beta-Ga2O3 (C2/m), C replacing Ga (C_{Ga}), average over crystal directions, C relaxed away from the tetrahedral Ga position, charge state +1, 1 × 10²⁰ defects per cm³, phonon–carrier scattering not included; PBEsol (partly with r2SCAN force constants) + T-matrix and Boltzmann transport (remark: the same calculation in r2SCAN missed its lab check on dopants that give free carriers; the defect's scattering is probably a little low); lattice thermal conductivity at 300 K (with only the defect's force-constant change): 13.7 W/(m K)
silicon (100)-(2×1) with a single hydrogen on each dimer atom, etch step (*Si)SiCl3 + HCl(g) → *SiH + SiCl4(g) (HCl breaking the last Si-Si back bond; once the site has reacted with 2 HCl), 1.18 nm² surface cell; RPBE//r2SCAN+rVV10 (remark: r2SCAN+rVV10 missed its lab check on barriers; a lower path may exist; other bonds change too); activation barrier (from the adsorbed state): 2.53 eV; transition-state energy (relative to the separated reactants): 2.59 eV; reverse barrier (from the adsorbed products): 2.42 eV
cubic ZnS, Sn replacing Zn (Sn_{Zn}), spin-polarized, total moment 1 μB at charge state +1 and 0 μB at charge state 0; r2SCAN; mass-weighted displacement ΔQ between the charge states (+1/0): 2.26 amu^½ Å; largest displacement of an atom between the charge states (+1/0): 0.16 Å
wurtzite AlN co-doped with Ca (8.33% of cation sites) and Si (8.33% of cation sites), (0001) growth plane, +3% biaxial strain, disorder represented by a single quasi-random Al40Ca4Si4N48 supercell; r2SCAN+rVV10; volume per cation site: 22.32 Å³; c/a ratio: 1.523; mean internal parameter u: 0.3909; mean in-plane stress (positive if tensile): 10.9 GPa
bare Cu(111), Br atom (in Br3Si; bonded to Si, and to Cu of the surface; one of 2 alike) of reacted SiBr4 (split into Br3Si (on Cu) and Br (on Cu)), coverage 1.14 per nm²; PBEsol ΔSCF on r2SCAN+rVV10 geometries (remark: not checked against measurements; other products may be lower); core-level Br 3d5/2 binding-energy shift (relative to Br bonded to Si in gaseous SiBr4, after adding the adsorbate-free surface's work function): -2.56 eV
CH3NCH2 adsorbed on Mo(321); r2SCAN+rVV10//rev-vdW-DF2 (remark: the same calculation in rev-vdW-DF2 missed its lab check on binding energies); harmonic free energy of adsorption at 10 Pa (200 °C): -1.65 eV; harmonic free energy of adsorption at 10 Pa (300 °C): -1.38 eV; harmonic free energy of adsorption at 10 Pa (400 °C): -1.11 eV
amorphous In-Ga-Zn-O (In:Ga:Zn = 1:1:2), O atom (neighbours Zn at 1.88 Å (which has 3 O), Zn at 2.09 Å (4 O), In at 2.13 Å (5 O), In at 2.26 Å (6 O); 2.23 Å from the defect) at an O vacancy (charge +2; the missing O was bonded to 1 Ga and 2 Zn; nearest metals Zn at 1.9 Å, Zn at 2.1 Å, Ga at 2.6 Å, Ga at 3.1 Å and Zn at 3.2 Å); r2SCAN (remark: such values missed their lab check; a learned potential made the glass); quadrupole coupling C_Q of ¹⁷O: -2.15 MHz; field-gradient asymmetry η: 0.68
RhSi (Pnma), (001) slab, outer planes as cut: Rh/Si/Si/Rh at depths of 0.0/0.9/1.7/2.6 Å, axes: 5.6 × 3.1 × 6.4 Å; optB88-vdW//rev-vdW-DF2 (remark: not checked against measurements); surface energy: 2.6 J/m2
Mo(OH)N* + H* → MoN* + H2O* on the Mo/N-terminated β-Mo2N(001) surface; r2SCAN+rVV10//rev-vdW-DF2 (remark: this method puts whole depositions too far uphill); reaction energy (each species adsorbed separately): 1.71 eV
reaction [VO2(C3H4O4)(H2O)3]⁺ ⇌ [VO(C3H2O4)(OH)(H2O)2] + H2O + H⁺ in aqueous solution, ligand, in any protonation state: malonate; r2SCAN-D4/SMD//B3LYP-D4 with no outer waters and a literature proton hydration energy (remark: the same calculation in ωB97M-V/SMD missed its lab check; the method's mean absolute error on like measurements is 4.0 log units); pKa at 25 °C: -7.4
amorphous Ga-Zn oxide (Ga:Zn = 1:2), Ga atom (bonded to 4 O at 1.83 to 1.85 Å), defect-free, quenched sample 1; HSE06 on r2SCAN geometries (remark: such values missed their lab check; a learned potential made the glass); quadrupole coupling C_Q of ⁷¹Ga: -8.5 MHz
dissociation of adsorbed CH3CHCH into CH3CCH* and H* on Si-terminated NiSi2(111); harmonic transition-state theory on RPBE//rev-vdW-DF2; log10 of the forward rate constant in s⁻¹ (200 °C): -4.1; log10 of the forward rate constant in s⁻¹ (300 °C): -1.3; log10 of the forward rate constant in s⁻¹ (400 °C): 0.6; log10 of the backward rate constant in s⁻¹ (300 °C, per site at unit coverages): 5.8
reaction Mo((CH3)3CN)* → Mo(CH3C(CH2)(CH3)N)* + H* on Mo/Si-terminated tetragonal MoSi2(110); rev-vdW-DF2 (remark: the barrier may be too low, as DFT didn't follow the whole path); C-H distance in the transition state (breaking bond): 1.72 Å; magnitude of the transition state's imaginary frequency (rigid slab): 749 cm-1; net Bader charge on the adsorbate in the transition state: -0.38 e; zero-point correction to the forward barrier: -0.14 eV
reaction Ti(N(CH3)2)(NH)* → Ti(N(CH3)2)* + NH* on N/Ti-terminated TiN(100); harmonic transition-state theory on RPBE//rev-vdW-DF2 (remark: the saddle has no imaginary mode on a rigid slab); log10 of the forward rate constant in s⁻¹ (200 °C): -13.7; log10 of the forward rate constant in s⁻¹ (300 °C): -9.0; log10 of the forward rate constant in s⁻¹ (400 °C): -5.8; log10 of the backward rate constant in s⁻¹ (300 °C, per site at unit coverages): 10.2
RhCl2* → RhCl* + Cl* on Rh(111) precovered with 15.9 Si/nm², surface cell area 1.01 nm²; harmonic transition-state theory on optB88-vdW//rev-vdW-DF2 (remark: the same calculation in rev-vdW-DF2 missed its lab check on clean surfaces' barriers; a bond is so stretched that an adsorbate may be little more than its pieces); log10 of the forward rate constant in s⁻¹ (200 °C): 9.0; log10 of the forward rate constant in s⁻¹ (300 °C): 9.6; log10 of the forward rate constant in s⁻¹ (400 °C): 10.1
H_i defect in amorphous In-Zn oxide, cation ratio In:Zn = 1:1, H bound to a pair of Zn atoms at distances of 1.76 and 1.85 Å, q = 0, no O closer to H than the one at 2.41 Å; r2SCAN (remark: a learned potential made the glass); Bader charge of H: -0.17 e
Ti occupying Ru sites at a symmetric tilt boundary in CsCl-type RuAl (Σ = 5, boundary plane (310), tilt axis [001]), 3.55 at/nm² of solute; PBEsol + Landauer transport (remark: the same calculation in r2SCAN missed its lab check on pure metals' clean boundaries; may not be converged); specific resistance added to the clean boundary's: 0.33 fΩ m²; specific resistance: 2.58 fΩ m²; mean electron reflection probability: 77.2 %; Landauer conductance per area: 0.2994 ×10¹⁵ S/m²
the gas-phase dissociative electron attachment e⁻ + HtBu-amd → (CH3)3CNHC(CH2)NC(CH3)3 + H⁻, parent molecule: N,N'-di-tert-butylacetamidine; PBE0-D3(BJ)//ωB97X-D3(BJ) (remark: not checked against measurements); thermochemical threshold energy at 0 K: 3.35 eV
Cl substituting for Al at the coincidence interface of Al3Sc(111) with two sheets of graphene, one solute atom per 0.87 nm², matched at 3:16 surface cells, rotated by 30°, graphene strained by 1.8% and 1.8%; rev-vdW-DF2 (remark: the same calculation in r2SCAN missed its lab check; an idealized interface, with no sites tried inside the graphene); Rice-Wang change in the work of separation per solute atom (negative if embrittling) (solute on the Al3Sc fracture surface): -0.60 eV
CH3NCH2CHN(CH2)CH3(ads) → CH3NCH2CH(ads) + CH3NCH2(ads) on mixed-terminated (Ni/Si) NiSi(111); harmonic transition-state theory on optB88-vdW//rev-vdW-DF2 (remark: the same calculation in rev-vdW-DF2 missed its lab check on barriers); log10 of the forward rate constant in s⁻¹ (200 °C): 5.6; log10 of the forward rate constant in s⁻¹ (300 °C): 7.1; log10 of the forward rate constant in s⁻¹ (400 °C): 8.2; log10 of the backward rate constant in s⁻¹ (300 °C, per site at unit coverages): -6.5
scandium-doped wurtzite AlN (41.7% of cation sites), zero pressure, single Al28Sc20N48 SQS realization, uniform (no nucleation or domain walls) switching through the layered hexagonal structure; r2SCAN+rVV10 (remark: this method missed its lab check; probably an upper bound; real films switch at far lower fields); intrinsic coercive field from the path's steepest slope (forward): 7.6 MV/cm; intrinsic coercive field from the path's steepest slope (backward): 7.8 MV/cm
amorphous gallium zinc oxide with an atomic Ga:Zn ratio of 5:1, Ga atom (bonded to 5 O; 3.92 Å from the defect) at an O vacancy holding one H (charge -1; as H on metal; the missing O was bonded to 2 Ga and 1 Zn; nearest metals Ga at 1.2 Å, Ga at 1.8 Å, Zn at 2.5 Å, Ga at 3.3 Å and Ga at 3.3 Å); r2SCAN (remark: such values missed their lab check; a learned potential made the glass; metals trap two of the electrons, and in HSE06 such forms are almost never as stable as charge +1; the sign means little, as η is near 1); quadrupole coupling C_Q of ⁷¹Ga: 9.2 MHz; field-gradient asymmetry η: 0.92
V_O defect in the interface region of a-Al2O3 on a-InGaZn4O7, 0.4 Å deep in the a-Al2O3 layer measured from interface 2, bonded to 2 Al and 1 In; TASK (remark: one site in one model; shallow levels aren't counted; a nearby site is lower; a lower state of another sort isn't counted; includes a wider rearrangement of the stack; a lower structure may be missing); stable charge with the Fermi level at the VBM of amorphous InGaZn4O7: 2 e; stable charge with the Fermi level at the CBM of amorphous InGaZn4O7: 0.00 e
gas-phase ligand exchange Pt(CH3)2(cod) + AlCl3 → Pt(CH3)(cod)Cl + Al(CH3)Cl2, cod: 1,5-cyclooctadiene; PBE0-D3(BJ)//ωB97X-D3(BJ) (remark: not checked against measurements; the saddle lies below the separated products; part of the path wasn't followed, so the barrier may be higher); transition-state enthalpy at 298 K (relative to the separated reactants, singlet path): -68.1 kJ/mol